DFT results

Within harmonic transition-state theory on rev-vdW-DF2, the reaction H2* → 2 H* on Ni/Si-terminated NiSi(111) precovered with 6.9 Cl per nm² (1.16 nm² surface supercell) (remark: this method missed its lab check on clean surfaces' barriers; the layer rearranges into a higher form than its reference, and a lower one may exist; DFT didn't follow the whole path) is found to have a log10 of the site-normalized backward rate constant in s⁻¹ at unit coverages, 300 °C of 10.0.
Within harmonic transition-state theory on RPBE//rev-vdW-DF2, Si3H8* → SiH3SiHSiH3* + H* on I-precovered, Si-terminated Mo3Si(110) (5.9 I/nm²) (1.35 nm² surface supercell) (remark: an adsorbate has partly split; the layer rearranges into a higher form than its reference, and a lower one may exist) is found to have a log10 of the site-normalized backward rate constant in s⁻¹ at unit coverages, 300 °C of 11.6.
the reaction Ru(C2H5)Cp(CO)2* + O* → Ru(C2H5)Cp(CO)* + CO2* on Ru(10-11) was studied in harmonic transition-state theory on RPBE//rev-vdW-DF2 (remark: a bond is so stretched that an adsorbate may be little more than its pieces; the saddle is only one stage's, and another may be higher; the barrier may be far too high, as the path may not begin at the reactant's lowest pose; DFT didn't follow the whole path), where its log10 of the site-normalized backward rate constant in s⁻¹ at unit coverages, 300 °C equals -3.2.
Within harmonic transition-state theory on RPBE//rev-vdW-DF2, the reaction Cu(P(CH3)3)(Cp)* → Cu(P(CH3)3)* + (Cp)* on Al/Cu-terminated θ-CuAl2(101) (remark: the saddle has no imaginary mode on a rigid slab) is found to have a log10 of the site-normalized backward rate constant in s⁻¹ at unit coverages, 300 °C of 4.1 and a log10 of the reactive uptake coefficient per gas-surface collision at T = 300 °C of -4.0.
Within harmonic transition-state theory on r2SCAN+rVV10//rev-vdW-DF2, the reaction CH3OH* → CH2OH* + H* on Rh(111) precovered with 11.9 O per nm² (1.01 nm² cell) (remark: the same calculation in rev-vdW-DF2 missed its lab check on clean surfaces' barriers; the layer rearranges into a higher form than its reference, and a lower one may exist; the barrier may be too high, as the path starts above the reactants' lowest state; the slab's lower magnetic state isn't used) is found to have a log10 of the site-normalized backward rate constant in s⁻¹ at unit coverages, 300 °C of 10.4.
Within harmonic transition-state theory on RPBE//rev-vdW-DF2, the reaction SiCl2F2* → SiClF2* + Cl* on Si-terminated ZrSi2(021) (axes c < a < b) (remark: DFT didn't follow the whole path) is found to have a log10 of the site-normalized backward rate constant in s⁻¹ at unit coverages, 300 °C of -1.4 and a log10 of the reactive uptake coefficient per gas-surface collision at T = 300 °C of -10.9.
Within harmonic transition-state theory on rev-vdW-DF2, the reaction Si3H8* → SiH3SiHSiH3* + H* on Si-terminated Mo5Si3(110) (remark: this method missed its lab check on barriers; it probably has a faster way to split; a reactant or product has no intact minimum) is found to have a log10 of the site-normalized backward rate constant in s⁻¹ at unit coverages, 300 °C of 1.7.
Within harmonic transition-state theory on rev-vdW-DF2, the formation of SiBr* and I* from adsorbed SiBrI on (010)-oriented ScSi with Sc/Si surface termination (Miller indices for c < a < b) (remark: this method missed its lab check on barriers; an adsorbate has partly split; no saddle was found on the path; further bonds break past the saddle) is found to have a log10 of the site-normalized backward rate constant in s⁻¹ at unit coverages, 300 °C of -2.4.
Within harmonic transition-state theory on RPBE//rev-vdW-DF2, SiH2I2* dissociating to SiH2I* and I* on δ-Ni2Si(100) (b < a < c), Ni-terminated and precovered with 22.9 Ni/nm² (1.05 nm² surface supercell) (remark: an adsorbed state may be short-lived; the saddle is mainly another motion than the bond's breaking; further bonds break past the saddle) is found to have a log10 of the site-normalized backward rate constant in s⁻¹ at unit coverages, 300 °C of -8.2.
Within harmonic transition-state theory on rev-vdW-DF2, the decomposition of surface-bound N2O to surface-bound N2 and O on Mo(110) already carrying 10.7 O adatoms per nm² (1.12 nm² surface supercell) (remark: this method missed its lab check on clean surfaces' barriers; the layer has a lower arrangement that the search missed; the layer rearranges into a higher form than its reference, and a lower one may exist) is found to have a log10 of the site-normalized backward rate constant in s⁻¹ at unit coverages, 300 °C of -15.7 and a log10 of the reactive sticking probability at 300 °C, assuming no blocking by the layer of 0.0.
the surface step Zn(C2H5)(acac)* → Zn(acac)* + C2H5* on the Co(0001) surface (acac: acetylacetonate) was studied in harmonic transition-state theory on optB88-vdW//rev-vdW-DF2 (remark: the same calculation in rev-vdW-DF2 missed its lab check on barriers), where its log10 of the site-normalized backward rate constant in s⁻¹ at unit coverages, 300 °C equals 7.9 and its log10 of the reactive uptake coefficient per gas-surface collision at T = 300 °C equals 0.0.
Within harmonic transition-state theory on r2SCAN+rVV10//rev-vdW-DF2, Al(CH3)3* + WO2Cl2* → Al(CH3)3Cl* + WO2Cl* on W(110) (remark: the same calculation in rev-vdW-DF2 missed its lab check on barriers; a bond is so stretched that an adsorbate may be little more than its pieces; close to its periodic image, so may depend on the cell's size; only an estimate, as no saddle converged; further bonds break past the saddle) is found to have a log10 of the site-normalized backward rate constant in s⁻¹ at unit coverages, 300 °C of -10.3.
Within harmonic transition-state theory on rev-vdW-DF2, the reaction HCOOH* → COOH* + H* on Ir(211) precovered with 1.6 acac per nm² (1.82 nm² cell, acac: acetylacetonate) (remark: this method missed its lab check on clean surfaces' barriers; the layer has a lower arrangement that the search missed; counts from the reactant's rearranged layer; the top may be too high, as its layer is in a higher form than the reactant's; the search may have missed a lower arrangement of the layer) is found to have a log10 of the site-normalized backward rate constant in s⁻¹ at unit coverages, 300 °C of -0.3.
SiH2Cl2* → SiH2Cl* + Cl* on Br-precovered, Si-terminated NbSi2(10-12) (6.5 Br/nm²) (1.53 nm² surface supercell) was studied in harmonic transition-state theory on r2SCAN+rVV10//rev-vdW-DF2 (remark: the same calculation in rev-vdW-DF2 missed its lab check on clean surfaces' barriers; the surface itself rearranges; the layer rearranges into a higher form than its reference, and a lower one may exist; only an estimate, as no saddle converged), where its log10 of the site-normalized backward rate constant in s⁻¹ at unit coverages, 300 °C equals 5.2 and its log10 of the reactive sticking probability at 300 °C, assuming no blocking by the layer equals -13.8.
Within harmonic transition-state theory on r2SCAN+rVV10//rev-vdW-DF2, the reaction Al(EtCp)I* → AlI* + (EtCp)* on Al-terminated NiAl(100) (remark: the same calculation in rev-vdW-DF2 missed its lab check on barriers; the barrier may be far too high, as the path may not begin at the reactant's lowest pose) is found to have a log10 of the site-normalized backward rate constant in s⁻¹ at unit coverages, 300 °C of 0.1.
Within harmonic transition-state theory on optB88-vdW//rev-vdW-DF2, the reaction Mo(NH)I* → Mo(HI)N* on Mo/N-terminated β-Mo2N(001) (remark: the same calculation in rev-vdW-DF2 missed its lab check on barriers; a lower path, on which other bonds change too, may exist) is found to have a 300 °C reverse rate constant, log10(k/s⁻¹) of 6.1.